SiMe3(NMe2) adsorbed on dried amorphous SiO2, with strained, exposed Si and 1.4 free OH per nm² (coverage 0.69 per nm², intact) was studied in r²SCAN+rVV10 (remark: this method missed its lab check; one small patch, and a learned potential made the glass; the surface is metastable, as it has a lower form), where its adsorption energy (negative if bound) equals -1.85 eV.
Within HSE06-D3//r²SCAN+rVV10, benzene adsorbed on bare α-Al2O3(0001) (coverage 0.73 per nm², intact) is found to have an adsorption energy (negative if bound) of -1.15 eV.
Within HSE06-D3//r²SCAN+rVV10, acetone adsorbed on Si(100)-(2×1), with one H on each dimer atom (coverage 0.85 per nm², intact) (remark: not checked against measurements; at best metastable, as a reacted form is lower in r2SCAN+rVV10) is found to have an adsorption energy (negative if bound) of -0.38 eV.
Within r²SCAN+rVV10, TiCl4 adsorbed on amorphous HfO2 with 6.7 OH per nm² (coverage 0.84 per nm², intact) (remark: not checked against measurements; one small patch, and a learned potential made the glass; a bond of the surface opens) is found to have an adsorption energy (negative if bound) of -2.26 eV.
Within RPBE//rev-vdW-DF2, the Al(CH3CH(CH3)O)I2 adsorbate on a γ-TiAl(110) slab with a terminating Al layer (remark: the same calculation in rev-vdW-DF2 missed its lab check; some starts fell apart, so it may be short-lived) is found to have an adsorption energy (negative if bound) of -1.51 eV and a formation energy (against Al(s), CH4(g), H2O(g), HI(g) and H2(g)) of -1.36 eV.
hydrogen adatom on the clean MgO (100) surface (coverage 0.71 per nm²) was studied in r²SCAN+rVV10 (remark: not checked against measurements), where its adsorption energy (negative if bound) equals -0.67 eV and its adsorption energy (against half a free H2 molecule) equals 1.66 eV.
Within r²SCAN+rVV10, RuCp2 adsorbed on hydroxylated bixbyite Y2O3(111), with 3.1 bridging OH per nm² (coverage 0.52 per nm², intact) (remark: not checked against measurements) is found to have an adsorption energy (negative if bound) of -0.94 eV.
Within r²SCAN+rVV10//rev-vdW-DF2, Mo(C6H6)(CO)3 on O-precovered Mo(110) (11.4 O/nm²) (1.75 nm² cell) (remark: the same calculation in rev-vdW-DF2 missed its lab check on clean surfaces; the layer rearranges into a higher form than its reference, and a lower one may exist; the layer has a lower arrangement that the search missed) is found to have an adsorption energy (negative if bound) of -2.47 eV.
Within ωB97M-V//r²SCAN+rVV10, fluorine adatom on chlorine-terminated germanium (100)-(2×1) with one chlorine atom on each dimer atom (coverage 0.78 per nm²) (remark: not checked against measurements; a bond of the surface opens) is found to have an adsorption energy (negative if bound) of -3.26 eV and an adsorption energy (against half a free F2 molecule) of -2.44 eV.
HF adsorbed on fluorinated wurtzite ZnO(10-10), with 11.9 F per nm² (coverage 0.75 per nm², intact) was studied in RPBE-D3//r²SCAN+rVV10 (remark: not checked against measurements; the surface is metastable, as it has a lower form; at best metastable, as a reacted form is lower in r2SCAN+rVV10), where its adsorption energy (negative if bound) equals -0.33 eV.
Within vdW-DF2, PhSH adsorbed on TiN(111), with a full layer of O in the places of the next N (coverage 1.08 per nm², intact) (remark: not checked against measurements; the slab relaxes otherwise than in r2SCAN+rVV10; an idealized termination) is found to have an adsorption energy (negative if bound) of -1.00 eV.
Within ωB97M-V//r²SCAN+rVV10, SiCl4 on hydroxylated h-La2O3(0001) (10.0 OH/nm²) (coverage 0.83 per nm², intact) (remark: not checked against measurements; one of several forms of this termination; the surface is metastable, as it has a lower form; at best metastable, as a reacted form is lower in r2SCAN+rVV10; a bond of the surface opens) is found to have an adsorption energy (negative if bound) of -2.56 eV.
Within RPA@PBEsol//r²SCAN+rVV10, adsorbed AlCl3 on β-Si3N4(0001) terminated with 6.0 Cl plus 6.0 NH per nm² (coverage 0.67 per nm², intact) (remark: not checked against measurements; counts from the monomer, though the vapour can be largely dimers) is found to have an adsorption energy (negative if bound) of -0.36 eV.
Within rev-vdW-DF2, AlMeCl2 adsorbed on bare Ir(111) (coverage 0.98 per nm², intact) (remark: the same calculation in r2SCAN+rVV10 missed its lab check; counts from the monomer, though the vapour can be largely dimers) is found to have an adsorption energy (negative if bound) of -1.94 eV.
B2H6 adsorbed on fluorinated monoclinic ZrO2(-111), with 18.0 F per nm² (coverage 0.75 per nm², intact) was studied in HSE06-D3//r²SCAN+rVV10 (remark: not checked against measurements; the surface is metastable, as it has a lower form), where its adsorption energy (negative if bound) equals -0.42 eV.
Within optB88-vdW//rev-vdW-DF2, Ru(cymene)(chd) adsorbed on Ru(0001) precovered with 10.1 H per nm² (1.59 nm² cell, chd: 1,3-cyclohexadiene, cymene: p-cymene) (remark: the same calculation in rev-vdW-DF2 missed its lab check on clean surfaces; the search may have missed a lower arrangement of the layer) is found to have an adsorption energy (negative if bound) of -1.40 eV and a change in adsorption energy from the clean surface (positive if weaker) of 0.36 eV.